Simulation summary

Within PBE+D3(BJ), P substituting for S in Pt2STe2Se (space group P3m1) (1 in 4) is found to have a substitution energy E_sub of 0.3 eV.
orthorhombic Ta2TiC3(001) surface (space group Immm, orthorhombic) (14.0 Å film) was studied in DFT-PBEsol, where its density of states N(E) averaged over approximately E_F ± 0.2 eV equals 0.322 states/eV per atom.
tetragonal Ta2Co (space group I4/mcm, tetragonal) was studied in DFT (r2SCAN), where its density of states N(E) averaged over approximately E_F ± 0.4 eV equals 0.889 states/eV per atom.
Within DFT-PBEsol, the (110) surface of fcc Ir (space group Fm-3m) (12.2 Å film) is found to have a surface formation energy of 3.3 J/m2.